DFT results

MoGeSi in Pnma, interstitial hydrogen (Hᵢ) / r²SCAN / binding energy of one added H atom -0.93 eV / volume that one added H atom takes up 3.1 Å³ / change of the cell's net moment with one H atom added 0.00 μB
magnesium hafnium arsenide MgHfAs₂ in P3̄m1, interstitial hydrogen (Hᵢ) / r²SCAN / binding energy of one added H atom -1.02 eV / volume that one added H atom takes up 0.6 Å³ / change of the cell's net moment with one H atom added 0.00 μB